First-principles data

Q: What does rev-vdW-DF2 give for a 2D form of Hf2SnS6?
A: The computed minimum direct band gap is 1.580 eV.

Task: estimate the PBE result for Li2NbOsSe6 (R3).
Answer: average DOS within approximately ±0.2 eV of the Fermi level 0.678 states/eV per atom